[HSE06 on r²SCAN geometries] crystalline InGaZnO4 (R3m) at a substitutional Ge doping level of 1.4×10²¹/cm³ (Zn-site fraction 11.1%), ordered uncharged dopants of point symmetry m, crystal with separate gallium and zinc layers, r2SCAN-optimized lattice of the undoped material, spin-orbit effects ignored (remark: this method missed its lab check): c-axis optical effective mass of the undoped host at the same electron density in the rigid-band approximation = 1.05 mₑ, free-carrier optical mass for light polarized perpendicular to c (rigid-band host, equal electron concentration) = 0.514 mₑ
[LAK on r²SCAN geometries] Si3Ge (P-4m2) with B on 0.521% of the Si sites (1.9×10²⁰ cm⁻³), ordered alloy, periodic array of neutral dopants, site beside 4 Si, at the undoped r2SCAN lattice, site symmetry -42m, no spin-orbit coupling (remark: the same calculation in HSE06 missed its lab check; another form is close in energy, and other methods may prefer it): rigid-band optical effective mass of the undoped host along the c axis at the same hole density = 0.326 mₑ, rigid-band in-plane (⊥ c) optical effective mass of the undoped host at the same hole density = 0.330 mₑ
[LAK on r²SCAN geometries] wurtzite CdS (P63mc) with I on 2.78% of the S sites (5.5×10²⁰ cm⁻³), periodic array of neutral dopants, at the undoped r2SCAN+rVV10 lattice, no spin-orbit coupling (remark: the same calculation in HSE06 missed its lab check): c-axis optical effective mass of the undoped host at the same electron density in the rigid-band approximation = 0.364 mₑ, free-carrier optical mass for light polarized perpendicular to c (rigid-band host, equal electron concentration) = 0.393 mₑ
[LAK on r²SCAN geometries] Zn2SnO4 (P4122) with Sb replacing 12.5% of the Sn atoms, i.e. 1.5×10²¹ Sb atoms per cm³, neutral dopants arranged periodically, fixed undoped r2SCAN cell, without spin-orbit interaction (remark: the same calculation in HSE06 missed its lab check): c-axis optical effective mass of the undoped host at the same electron density in the rigid-band approximation = 0.460 mₑ, free-carrier optical mass for light polarized perpendicular to c (rigid-band host, equal electron concentration) = 0.470 mₑ
[TASK on r²SCAN geometries] InN (space group P6_3mc) doped with 4.5×10²⁰ cm⁻³ of Te replacing 1.39% of the N atoms, neutral dopants arranged periodically, fixed undoped r2SCAN cell, without spin-orbit interaction (remark: the same calculation in HSE06 missed its lab check): c-axis optical effective mass of the undoped host at the same electron density in the rigid-band approximation = 0.288 mₑ, free-carrier optical mass for light polarized perpendicular to c (rigid-band host, equal electron concentration) = 0.318 mₑ
[DFT (r2SCAN)] Si3Ge (P-4m2) with As on 0.521% of the Si sites (1.9×10²⁰ cm⁻³), ordered alloy, periodic array of neutral dopants, site beside 2 Si and 2 Ge, at the undoped r2SCAN lattice, site symmetry mm2, no spin-orbit coupling (remark: the same calculation in HSE06 missed its lab check; another form is close in energy, and other methods may prefer it): c-axis optical effective mass of the undoped host at the same electron density in the rigid-band approximation = 0.311 mₑ, free-carrier optical mass for light polarized perpendicular to c (rigid-band host, equal electron concentration) = 0.581 mₑ
[r²SCAN on r²SCAN+rVV10 geometries] 2H-WSe2 (P63/mmc) with Cl on 1% of the Se sites (3.2×10²⁰ cm⁻³), bulk layered crystal, periodic array of neutral dopants, at the undoped r2SCAN+rVV10 lattice, no spin-orbit coupling (remark: the same calculation in HSE06 missed its lab check): c-axis optical effective mass of the undoped host at the same electron density in the rigid-band approximation = 0.511 mₑ, free-carrier optical mass for light polarized perpendicular to c (rigid-band host, equal electron concentration) = 0.562 mₑ
[LAK on r²SCAN geometries] InN (space group P6_3mc) doped with 4.5×10²⁰ cm⁻³ of Si replacing 1.39% of the In atoms, neutral dopants arranged periodically, fixed undoped r2SCAN cell, without spin-orbit interaction (remark: the same calculation in HSE06 missed its lab check): c-axis optical effective mass of the undoped host at the same electron density in the rigid-band approximation = 0.307 mₑ, free-carrier optical mass for light polarized perpendicular to c (rigid-band host, equal electron concentration) = 0.334 mₑ
[TASK on r²SCAN geometries] Zn2SnO4 (P4122) with Mo replacing 12.5% of the Zn atoms, i.e. 3.1×10²¹ Mo atoms per cm³, ordered array of neutral impurities, 6 nearest-neighbor O, pure host's r2SCAN lattice, spin-orbit coupling neglected (remark: the same calculation in HSE06 missed its lab check): c-axis optical effective mass of the undoped host at the same electron density in the rigid-band approximation = 0.599 mₑ, free-carrier optical mass for light polarized perpendicular to c (rigid-band host, equal electron concentration) = 0.630 mₑ
[HSE06 on r²SCAN geometries] P-4m2 GaAlAs2 with 6.8×10²⁰ Si atoms/cm³ occupying 6.25% of the Al positions, non-SOC calculation, ordered alloy host at its undoped r2SCAN lattice constants, periodic neutral impurity array (remark: this method missed its lab check): c-axis optical effective mass of the undoped host at the same electron density in the rigid-band approximation = 0.368 mₑ, free-carrier optical mass for light polarized perpendicular to c (rigid-band host, equal electron concentration) = 0.307 mₑ
[LAK on r²SCAN geometries] Zn-doped InAlP2 (P-4m2, 1.4×10²¹ cm⁻³, 12.5% of In sites substituted), non-SOC calculation, ordered alloy host at its undoped r2SCAN lattice constants, periodic neutral impurity array (remark: the same calculation in HSE06 missed its lab check): rigid-band optical effective mass of the undoped host along the c axis at the same hole density = 0.758 mₑ, rigid-band in-plane (⊥ c) optical effective mass of the undoped host at the same hole density = 0.720 mₑ
[DFT (r2SCAN)] hexagonal ZnO (P63mc) with V substituting for 2.78% of the Zn atoms (1.2×10²¹ cm⁻³), neutral dopants arranged periodically, fixed undoped r2SCAN cell, without spin-orbit interaction (remark: the same calculation in HSE06 missed its lab check): c-axis optical effective mass of the undoped host at the same electron density in the rigid-band approximation = 0.457 mₑ, free-carrier optical mass for light polarized perpendicular to c (rigid-band host, equal electron concentration) = 0.477 mₑ
[LAK on r²SCAN geometries] Zn2SnO4 (P4122) with Ti replacing 6.25% of the Zn atoms, i.e. 1.5×10²¹ Ti atoms per cm³, r2SCAN cell dimensions of the dopant-free crystal, periodic neutral dopants on 6-coordinate sites with O ligands, local point group 2, spin-orbit effects excluded (remark: the same calculation in HSE06 missed its lab check): c-axis optical effective mass of the undoped host at the same electron density in the rigid-band approximation = 0.460 mₑ, free-carrier optical mass for light polarized perpendicular to c (rigid-band host, equal electron concentration) = 0.470 mₑ
[TASK on r²SCAN geometries] Cd-doped GaAlAs2 (P-4m2, 1.4×10²¹ cm⁻³, 12.5% of Al sites substituted), non-SOC calculation, ordered alloy host at its undoped r2SCAN lattice constants, periodic neutral impurity array (remark: the same calculation in HSE06 missed its lab check): rigid-band optical effective mass of the undoped host along the c axis at the same hole density = 0.503 mₑ, rigid-band in-plane (⊥ c) optical effective mass of the undoped host at the same hole density = 0.503 mₑ
[TASK on r²SCAN geometries] Zn2SnO4 (P4122) with Ta replacing 25% of the Sn atoms, i.e. 3.1×10²¹ Ta atoms per cm³, neutral dopants arranged periodically, fixed undoped r2SCAN cell, without spin-orbit interaction (remark: the same calculation in HSE06 missed its lab check; dopant states pin the Fermi level, so the carrier count is an estimate): c-axis optical effective mass of the undoped host at the same electron density in the rigid-band approximation = 0.551 mₑ, free-carrier optical mass for light polarized perpendicular to c (rigid-band host, equal electron concentration) = 0.536 mₑ